Simulation summary

At the r²SCAN+rVV10 level, triclinic Be₃Zn₅As₄I₄ [P1] shows a cell volume per atom of 25 Å³ per atom.

According to r2SCAN meta-GGA, TiCrC2 [R-3m] (remark: the magnetic order is undecided) has a largest atomic magnetic moment of 1.77 μB, a magnetisation μ0M of 0.55 T, a magnitude of the spin polarization at the Fermi level of 71 % and an E(lowest non-FM order) − E(FM) of 1 meV per magnetic atom.

At the r2SCAN meta-GGA level, Sr2Ag(BO3)2 [C2/m] shows a formation energy from the elements of -2.5 eV per atom.

At the r2SCAN meta-GGA level, the (1 0 0) surface plane of tetragonal Nb₄CoGa intermetallic [P4/mcc] (no spin) shows an electron work function of 4.2 eV.

At the r2SCAN meta-GGA level, the (2 0 1) surface plane of orthorhombic scandium hafnium zirconium silicide Sc₂Hf₂ZrSi₃ [Cmcm] shows an electron work function of 3.3 eV.

According to r2SCAN meta-GGA, orthorhombic TaPd₂Cu intermetallic [Pmmn] has a cell volume per atom of 15 Å³ per atom.

According to r2SCAN meta-GGA, orthorhombic barium zinc sulfide Ba₂ZnS₃ [Pnma] has a formation energy from the elements of -2.0 eV per atom.

At the r2SCAN meta-GGA level, the (1 1 1) surface plane of monoclinic barium iridium oxide BaIrO₃ [C2/c] shows a surface energy γ of 0.9 J/m^2.

At the r2SCAN meta-GGA level, rhombohedral Mn₂Co₂Ni₂SnGe [R3̄m] shows a bulk modulus B of 157 GPa.

According to r2SCAN meta-GGA, the (1 3 1) surface plane of C49 TiGe₂ (remark: on (131), next to Ge and Ti) has a H₂ dissociated-state energy with the fragments next to each other (r2SCAN meta-GGA) of -0.01 eV.

According to r²SCAN+rVV10, triclinic GdAg₈Hg₁₅ZnB₇Se₃₂ [P1] (remark: the magnetic order is undecided) has a largest atomic magnetic moment of 6.98 μB, a magnetisation μ0M of 0.05 T and an E(lowest non-FM order) − E(FM) of 0.0 meV per magnetic atom.

According to r2SCAN meta-GGA, triclinic vanadium tungsten oxide VW₁₁O₃₃ [P1] has a ρ of 7.04 g/cm³, an energy above the lowest-energy combination of other phases of 27 meV/atom, a crystal binding energy relative to isolated atoms of 6.44 eV per atom and a total DOS at the Fermi energy of 0.19 per eV per atom.

According to DFT (PBEsol), tetragonal Zr₂GeSiTe₂ [P4̄m2] has a formation energy from the elements of -0.9 eV per atom.

At the DFT-LDA level, monoclinic titanium niobium nitride TiNb₇N₁₂ [Pm] (compare: mixture) shows a volume in the local-density approximation of 9.51 Å³ per atom and an E_f (LDA) of -1.376 eV per atom.

At the r²SCAN+rVV10 level, monoclinic tantalum vanadium oxide TaVO₄ [P2/c] shows a shear elastic modulus of 90 GPa and an elastic modulus (E) of 237 GPa.

At the r2SCAN meta-GGA level, tetragonal Sr₁₅LaCr₁₅PaO₆₄ [P4̄] shows a computed bandgap of 1.2 eV.

According to DFT (PBEsol), cubic thallium ruthenium oxide Tl₂Ru₂O₇ [Fd3̄m] has a formation energy from the elements of -1.0 eV per atom.

At the r²SCAN+U level, triclinic Ca₁₂Ti₁₁H₂O₃₃ [P1] (gap: HSE06, wavelength: 589, thickness: 500) shows a computed EP at the smallest direct gap of 0.01 eV.

According to r2SCAN meta-GGA, the (2 1 0) surface plane of tetragonal samarium gallium nitride SmGaN [P4/nmm] has a surface energy γ of 0.9 J/m^2.

At the r2SCAN meta-GGA level, rhombohedral holmium silver oxide HoAgO₂ [R3̄m] shows a shear elastic modulus of 31 GPa and an elastic modulus (E) of 86 GPa.

At the r²SCAN+U level, cubic barium copper oxide Ba₄Cu₃O₇ [I4̄3m] shows a cell volume per atom of 16 Å³ per atom.

At the r2SCAN meta-GGA level, the (21-30) surface of hexagonal Mn3Sn [P63/mmc] shows a surface energy γ of 1.2 J/m^2.

At the r²SCAN+rVV10 level, Eu4Te3 [R-3m] (remark: the magnetic order is undecided) shows a largest atomic magnetic moment of 7.07 μB, a magnetisation μ0M of 1.37 T, a magnitude of the spin polarization at the Fermi level of 100 % and an E(lowest non-FM order) − E(FM) of 3 meV per magnetic atom.

According to r2SCAN meta-GGA, triclinic MgRu₂OsGeSi₃ [P1̄] has a bulk modulus B of 192 GPa.